At the r2SCAN+rVV10 level, the etch step (*O)3Si(OCH3) + HF(g) + H2O(g) → (*O)2SiF(OCH3) + *OH + H2O(g) (HF breaking the Si-O back bond, with H2O as the proton's relay) on OH-terminated SiO2(101) (α-cristobalite, single silanols, 4.9 OH nm⁻²) (1.63 nm² cell) (remark: this method missed its lab check on barriers; the product is barely a minimum) shows a reverse activation energy relative to the adsorbed products of 0.02 eV.
According to HSE06-D3(BJ)//r2SCAN+rVV10, the reaction SiH2Cl* → SiHCl* + H* (decomposition of an adsorbed fragment; the group's H moves to a surface Ge atom that is three or more bonds from its site, and its Si atom bonds to a surface Ge atom that is three or more bonds from its site) at the two atoms of one dimer (Ge-SiH2Cl and Ge-Cl) on otherwise clean Si(001)-2×1, with its top layer of Ge (2.36 nm² cell) (remark: r2SCAN+rVV10 missed its lab check on barriers; a lower path may exist; a state with two lone dangling bonds may have a lower, spin-polarized form; other bonds change too) has an activation energy of the reverse reaction of 0.87 eV.
According to HSE06-D3(BJ)//r2SCAN+rVV10 with a CCSD(T) cluster correction, the etch step (*Si)3Si(OH) + HCl(g) → (*Si)3SiCl + H2O(g) (HCl replacing OH) on Si(111), with one OH on each top Si atom (1.15 nm² cell) (remark: r2SCAN+rVV10 missed its lab check on barriers; a higher saddle may lie on the way; a lower path may exist; the saddle covers only a later part of the step; the saddle covers only part of the step) has a reverse activation energy relative to the adsorbed products of 0.62 eV.
According to RPBE//r2SCAN+rVV10, the etch step (*N)2(*NH)Hf(NH2) + HF(g) + H2O(g) → (*N)2(*NH)HfF + H2O(g) + NH3(g) (HF replacing NH2, with H2O as the proton's relay; Hf in place of the reacting Si atom; the site also has a dative bond to *NH) on (0001) face of beta-Si3N4 carrying 6.0 NH2 and 6.0 NH groups per square nanometer (1.50 nm² cell) (remark: r2SCAN+rVV10 missed its lab check on barriers; a barrierless path may exist; a higher saddle may lie on the way; the saddle covers only a later part of the step; the saddle covers only part of the step; the saddle may be that of another motion) has a reverse activation energy relative to the adsorbed products of 0.35 eV.